## Y2V2O7 (Fd-3m)
PBEsol results
density of states within about 0.4 eV of the Fermi level: 0.477 states/eV per atom
spin polarisation near the Fermi level: 97.84 %
largest spin moment on one atom: 0.870 μB

## ZnTi$_{4}$Ge$_{7}$ (#119), Si replacing Ge (site 3 of 5), 14.3% Si
LDA results
density of states within about 0.4 eV of the Fermi level: 0.397 states/eV per atom

## InFeTi$_{2}$ (#2)
r2SCAN results
density of states within about 0.4 eV of the Fermi level: 0.729 states/eV per atom

## Mo$_{13}$Ti$_{3}$ (#38), vanadium replacing Mo (site 6 of 7), 1 in 26
r2SCAN+D3(BJ)-ATM results
density of states within about 0.4 eV of the Fermi level: 0.630 states/eV per atom

## InAu$_{5}$ (#123), Pb replacing In, 1 in 4
v2-sregTM results
density of states within about 0.4 eV of the Fermi level: 0.329 states/eV per atom

## WAu9Sn2 (P1), close pair
r2SCAN results
density of states within about 0.4 eV of the Fermi level: 0.380 states/eV per atom

## Bi$_{2}$PrO$_{4}$Br (#123)
PBEsol results
density of states within about 0.4 eV of the Fermi level: 0.741 states/eV per atom
spin polarisation near the Fermi level: 96.20 %
largest spin moment on one atom: 1.746 μB

## Ba3ScZr2O9 (P-3m1), Ca substituting for Ba (site 2 of 2), 1 in 6
r2SCAN results
density of states within about 0.4 eV of the Fermi level: 0.666 states/eV per atom

## In$_{2}$Zr$_{8}$C$_{3}$N$_{3}$ (#164), Hf replacing Zr (next to 6 C), 1 in 24
HSE06 results
remark: doubtful
density of states within about 0.4 eV of the Fermi level: 0.207 states/eV per atom

## Sn$_{4}$IrLi (#69), Au replacing Li, 1 in 4
HSE06 results
density of states within about 0.4 eV of the Fermi level: 0.197 states/eV per atom

## Y$_{3}$Mg$_{8}$Ca (#156), neutral Y vacancy defect (next to 3 Ca, 12 Mg and 1 Y), 36-atom cell
r2SCAN+rVV10 results
density of states within about 0.4 eV of the Fermi level: 0.845 states/eV per atom

## WAl5 (P6322), Li substituting for W, 1 in 8
HSE06 results
density of states within about 0.4 eV of the Fermi level: 0.194 states/eV per atom

## Pt$_{5}$Se$_{8}$Te$_{2}$ (#164)
HSE06+D3(BJ) results
density of states within about 0.4 eV of the Fermi level: 0.219 states/eV per atom

## TaHf$_{3}$Sb$_{4}$ (#146)
r2SCAN results
density of states within about 0.4 eV of the Fermi level: 0.370 states/eV per atom
shear modulus (Hill average): 62.16 GPa
Young's modulus (Hill average): 160.2 GPa
Poisson's ratio (Hill average): 0.288
longitudinal speed of sound in a polycrystal: 4.236 km/s
transverse speed of sound in a polycrystal: 2.310 km/s

## BiBa$_{2}$ (#139)
HSE06 results
density of states within about 0.4 eV of the Fermi level: 0.437 states/eV per atom

## MnAg$_{2}$SbSe$_{4}$ (#31), neutral Se vacancy defect (site 1 of 3), 32-atom cell
r2SCAN results
density of states within about 0.4 eV of the Fermi level: 0.174 states/eV per atom
spin polarisation near the Fermi level: 61.12 %
net spin moment of the cell: 18.06 μB
largest spin moment on one atom: 4.300 μB

## PtNi2Cu3Al6 (Fmm2)
HSE06 results
density of states within about 0.4 eV of the Fermi level: 0.183 states/eV per atom

## Ti2C (I41/amd), P substituting for C, 1 in 8
r2SCAN results
density of states within about 0.4 eV of the Fermi level: 0.579 states/eV per atom

## Hf2Zn3In (Fmmm), neutral Hf vacancy (next to 2 Hf, 4 In and 8 Zn), 36-atom cell
r2SCAN results
density of states within about 0.4 eV of the Fermi level: 0.473 states/eV per atom

## L12 TiPd3 (Pm-3m), Pt substituting for Ti, 1 in 8
HSE12 results
remark: doubtful: the average over energy may be far from the value at the Fermi level itself, and can even change the other way
density of states within about 0.4 eV of the Fermi level: 0.198 states/eV per atom

## Y$_{4}$CBi$_{2}$ (#69)
HSEsol+SOC results
density of states within about 0.4 eV of the Fermi level: 0.621 states/eV per atom

## Ag$_{2}$BaGeSe$_{4}$ (#121)
PBEsol results
density of states within about 0.4 eV of the Fermi level: 0.035 states/eV per atom

## Al$_{11}$NbTi$_{4}$ (#99), Ta replacing Nb, 1 in 4
PBEsol results
density of states within about 0.4 eV of the Fermi level: 0.435 states/eV per atom

## In$_{4}$Au$_{2}$Mg$_{3}$ (#12)
PBEsol results
density of states within about 0.4 eV of the Fermi level: 0.329 states/eV per atom